Computed values

Calculations on SeTe(110) surface (space group P4/mmm) (8.6 Å slab) with PET-OMat-S (machine-learned potential) yield a surface energy per unit area of 0.04 J m-2.

With DFT (PBEsol), we obtain for the (100) surface of PbSnOF2 (space group Pmmn) (11.9 Å film) a surface energy per unit area of 0.29 J m-2.

Calculations on the (110) surface of Zn3SO2 (space group Cmc21) (5.1 Å film) with rev-vdW-DF2 (remark: doubtful: it includes the strain energy of another functional's geometry) yield a surface energy per unit area of 0.74 J m-2.

Calculations on the (010) surface of IrNiSi2 (space group Pmc21) (17.9 Å film) with r2SCAN meta-GGA (remark: doubtful: it includes the strain energy of another functional's geometry) yield a surface energy per unit area of 2.84 J m-2.

With r2SCAN meta-GGA, we obtain for indium(I) chloride(100) surface (space group Cmcm) (8.6 Å slab) a surface energy per unit area of 0.15 J m-2.

Calculations on Cu2Si2Th(100) surface (space group I4/mmm) (4.1 Å slab) with r2SCAN+D3(BJ)-ATM yield a surface energy per unit area of 1.91 J m-2.

With EAM (force field), we obtain for AgAl2Cu(100) surface (space group Imm2) (7.3 Å slab) a surface energy per unit area of 1.28 J m-2.

Calculations on CaF2-type nickel disilicide(111) surface (6.2 Å slab) with DFT-LDA (remark: doubtful: it includes the strain energy of another functional's geometry) yield a surface energy per unit area of 1.35 J m-2.

With DFT (PBEsol), we obtain for CGeSn2(10-10) surface (space group P63mc) (10.1 Å slab) a surface energy per unit area of 0.60 J m-2.

Calculations on Al5NiPt2Ru2(110) surface (space group P4mm) (4.4 Å slab) with DFT (PBEsol) (remark: doubtful: it includes the strain energy of another functional's geometry) yield a surface energy per unit area of 2.12 J m-2.

Calculations on AuSnY(10-10) surface (space group P63mc) (8.2 Å slab) with MACE-MPA-0 (machine-learned potential) yield a surface energy per unit area of 1.07 J m-2.

In the lab, Au (fcc, Fm-3m) shows a mean surface energy of 1.4 J/m² (solid surface tension). Calculations on gold(001) surface (8.3 Å slab) with r2SCAN meta-GGA yield a surface energy per unit area of 1.05 J m-2.

Calculations on In2STe2(010) surface (space group Cm) (4.3 Å slab) with MACE-MPA-0 (machine-learned potential) yield a surface energy per unit area of 0.21 J m-2.

Calculations on AgCuGa2O4(11-20) surface (space group P-6m2) (6.0 Å slab) with DFT (PBEsol) yield a surface energy per unit area of 0.98 J m-2.

With PET-OMAD-S (machine-learned potential), we obtain for AsGa3PSb(010) surface (space group Cm) (4.1 Å slab) a surface energy per unit area of 0.54 J m-2.

Calculations on magnesium metasilicate ilmenite(0001) surface (4.6 Å slab) with SevenNet-0 (machine-learned potential) yield a surface energy per unit area of 1.01 J m-2.